First-principles data

Q: What does r²SCAN give for the (11-20) surface of RuPtAl4 in R-3m (6.2 Å film)?
A: The mean distance to the nearest neighbour is 2.471 Å, the distance between the film's outermost nuclei is 4.296 Å and the shortest distance between two atoms is 2.446 Å.

Task: estimate the r²SCAN result for the (100) surface plane of orthorhombic PdCa₃ in Pnma, No. 62 (7.7 Å thick layer).
Answer: mean distance to the nearest neighbour 3.024 Å, distance between the film's outermost nuclei 6.082 Å and shortest distance between two atoms 2.920 Å

Task: estimate the GGA-PBEsol result for the (110) surface plane of tetragonal Ni₄Ir in I4/m, No. 87 (11.9 Å thick layer).
Answer: mean distance to the nearest neighbour 2.444 Å, distance between the film's outermost nuclei 10.83 Å and shortest distance between two atoms 2.404 Å

Q: What does GGA-PBEsol give for the (110) surface of Fe3CoNi in P4mm (3.5 Å film)?
A: The mean distance to the nearest neighbour is 2.369 Å, the distance between the film's outermost nuclei is 1.969 Å and the shortest distance between two atoms is 2.304 Å.

Q: What does r²SCAN give for the (001) surface plane of tetragonal AlGaHf in P4/nmm, No. 129 (14.0 Å thick layer)?
A: The mean distance to the nearest neighbour is 2.722 Å, the distance between the film's outermost nuclei is 11.91 Å and the shortest distance between two atoms is 2.704 Å.

Task: estimate the r²SCAN result for the (010) surface plane of orthorhombic In₂Pt₃Sb in Cmcm, No. 63 (7.1 Å thick layer).
Answer: mean distance to the nearest neighbour 2.669 Å, distance between the film's outermost nuclei 5.819 Å and shortest distance between two atoms 2.632 Å

Task: estimate the r²SCAN result for the (100) surface plane of tetragonal Al₂Ga₂Ca in P4/nmm, No. 129 (4.3 Å thick layer).
Answer: mean distance to the nearest neighbour 2.681 Å, distance between the film's outermost nuclei 2.569 Å and shortest distance between two atoms 2.568 Å

Task: estimate the GGA-PBEsol result for the (112̄0) surface plane of rhombohedral NiPtFe₂ in R3̄m, No. 166 (5.2 Å thick layer).
Answer: mean distance to the nearest neighbour 2.419 Å, distance between the film's outermost nuclei 4.026 Å and shortest distance between two atoms 2.347 Å

Task: estimate the r²SCAN result for the (110) surface plane of tetragonal Al₅NiRu₄ in P4/mmm, No. 123 (8.4 Å thick layer).
Answer: mean distance to the nearest neighbour 2.529 Å, distance between the film's outermost nuclei 6.337 Å and shortest distance between two atoms 2.412 Å

Task: estimate the GGA-PBEsol result for the (112̄0) surface plane of trigonal Cu₂NiCo in P3m1, No. 156 (5.0 Å thick layer).
Answer: mean distance to the nearest neighbour 2.374 Å, distance between the film's outermost nuclei 3.629 Å and shortest distance between two atoms 2.317 Å

Q: What does r²SCAN give for the (112̄0) surface plane of MAX-phase GaV₂C (4.4 Å thick layer)?
A: The mean distance to the nearest neighbour is 2.098 Å, the distance between the film's outermost nuclei is 2.932 Å and the shortest distance between two atoms is 1.930 Å.

Task: estimate the r²SCAN result for the (101̄0) surface plane of hexagonal Ir₃RuLa₂ in P6₃/mmc, No. 194 (4.7 Å thick layer).
Answer: mean distance to the nearest neighbour 2.760 Å, distance between the film's outermost nuclei 3.466 Å and shortest distance between two atoms 2.554 Å

Task: estimate the r²SCAN result for the (101̄0) surface plane of trigonal Ru₃Nb₂Ti in P3̄m1, No. 164 (3.8 Å thick layer).
Answer: mean distance to the nearest neighbour 2.433 Å, distance between the film's outermost nuclei 2.332 Å and shortest distance between two atoms 2.315 Å

Task: estimate the HSE06+D3 result for a sheet of monoclinic SbSe₂ in C2/m, No. 12 (layer number N = 1).
Answer: mean distance to the nearest neighbour 2.489 Å, height between the outermost atoms 3.167 Å, lattice constant a 4.060 Å and lattice constant b 15.65 Å

Task: estimate the HSE result for the (110) surface plane of orthorhombic Bi₂MgSr₂ in Cmc2₁, No. 36 (14.1 Å thick layer).
Answer: mean distance to the nearest neighbour 3.058 Å, distance between the film's outermost nuclei 13.44 Å and shortest distance between two atoms 2.836 Å

Q: What does r²SCAN give for the (100) surface plane of tetragonal AlZn₂Pd₅ in I4/mmm, No. 139 (10.0 Å thick layer)?
A: The mean distance to the nearest neighbour is 2.581 Å, the distance between the film's outermost nuclei is 8.301 Å and the shortest distance between two atoms is 2.502 Å.

Task: estimate the r²SCAN result for the (110) surface plane of tetragonal Zn₄Cu₅Ag in P4/mmm, No. 123 (6.2 Å thick layer) (remark: doubtful: the cells may differ in a second way, such as a distortion that only some of them made, so their differences needn't come from the stated change).
Answer: mean distance to the nearest neighbour 2.502 Å, distance between the film's outermost nuclei 4.434 Å and shortest distance between two atoms 2.421 Å

Q: What does HSE06+D3 give for a sheet of orthorhombic astatine in Cmce, No. 64 (4 monolayers)?
A: The mean distance to the nearest neighbour is 2.934 Å, the height between the outermost atoms is 12.20 Å and the mean spacing of the layers is 4.066 Å.

Task: estimate the r²SCAN result for the (112̄0) surface plane of hexagonal AuYSi in P6̄m2, No. 187 (10.7 Å thick layer).
Answer: mean distance to the nearest neighbour 2.634 Å, distance between the film's outermost nuclei 8.843 Å and shortest distance between two atoms 2.401 Å

Q: What does HSE give for the (100) surface plane of tetragonal GaKPo₂ in I4/mcm, No. 140 (8.7 Å thick layer)?
A: The mean distance to the nearest neighbour is 2.958 Å, the distance between the film's outermost nuclei is 7.559 Å and the shortest distance between two atoms is 2.734 Å.

Task: estimate the r²SCAN result for the (100) surface of Hf5C4N in C2/m (14.1 Å film).
Answer: mean distance to the nearest neighbour 2.203 Å, distance between the film's outermost nuclei 12.74 Å and shortest distance between two atoms 2.079 Å

Q: What does r²SCAN give for the (101) surface plane of tetragonal Ga₄La₉ in I4/m, No. 87 (9.3 Å thick layer)?
A: The mean distance to the nearest neighbour is 3.060 Å, the distance between the film's outermost nuclei is 8.245 Å and the shortest distance between two atoms is 2.990 Å.

Task: estimate the GGA-PBEsol result for the (101̄0) surface plane of hexagonal GaScO₃ in P6₃/mmc, No. 194 (5.7 Å thick layer).
Answer: mean distance to the nearest neighbour 1.939 Å, distance between the film's outermost nuclei 4.319 Å and shortest distance between two atoms 1.890 Å

Q: What does r²SCAN give for the (101̄1) surface plane of rhombohedral Zr₂HfAl₄C₆ in R3̄m, No. 166 (8.6 Å thick layer)?
A: The mean distance to the nearest neighbour is 2.048 Å, the distance between the film's outermost nuclei is 7.461 Å and the shortest distance between two atoms is 1.885 Å.

Task: estimate the GGA-PBEsol result for the (110) surface plane of tetragonal AlCo₂Si in P4/mmm, No. 123 (3.8 Å thick layer).
Answer: mean distance to the nearest neighbour 2.374 Å, distance between the film's outermost nuclei 1.996 Å and shortest distance between two atoms 2.323 Å

Q: What does r²SCAN give for the (110) surface of TaPt8 in I4/mmm (5.9 Å film)?
A: The mean distance to the nearest neighbour is 2.710 Å, the distance between the film's outermost nuclei is 3.875 Å and the shortest distance between two atoms is 2.706 Å.

Task: estimate the HSE result for the (112̄0) surface plane of hexagonal sodium peroxide in P6₃/mmc, No. 194 (5.5 Å thick layer).
Answer: mean distance to the nearest neighbour 1.874 Å, distance between the film's outermost nuclei 3.841 Å and shortest distance between two atoms 1.502 Å

Task: estimate the HSE result for the (001) surface of FeBi2F8 in C2/m (8.8 Å film).
Answer: mean distance to the nearest neighbour 2.096 Å, distance between the film's outermost nuclei 7.274 Å and shortest distance between two atoms 2.017 Å

Q: What does r²SCAN give for the (0001) surface plane of hexagonal Ru₂Mo in P6₃/mmc, No. 194 (19.6 Å thick layer)?
A: The mean distance to the nearest neighbour is 2.628 Å, the distance between the film's outermost nuclei is 17.28 Å and the shortest distance between two atoms is 2.593 Å.

Task: estimate the r²SCAN result for the (001) surface of Y5Ir2 in C2/c (10.6 Å film).
Answer: mean distance to the nearest neighbour 2.738 Å, distance between the film's outermost nuclei 9.257 Å and shortest distance between two atoms 2.617 Å

Q: What does r²SCAN give for the (110) surface plane of tetragonal Rh₄MnTi₅ in P4/mmm, No. 123 (8.4 Å thick layer)?
A: The mean distance to the nearest neighbour is 2.541 Å, the distance between the film's outermost nuclei is 6.661 Å and the shortest distance between two atoms is 2.399 Å.

Q: What does r²SCAN give for the (100) surface plane of orthorhombic Sn₃Pd₂Mg₈ in Cmmm, No. 65 (13.0 Å thick layer)?
A: The mean distance to the nearest neighbour is 2.778 Å, the distance between the film's outermost nuclei is 12.53 Å and the shortest distance between two atoms is 2.703 Å.